- Pd6Si2Zn (space group P-62m): DFT (r2SCAN) D_calc 9.72 g cm⁻³, decomposition energy ΔEd (compound minus competing phases) 81 meV per atom, cohesive energy per atom 4.48 eV per atom, density of states at the Fermi level 0.33 per eV per atom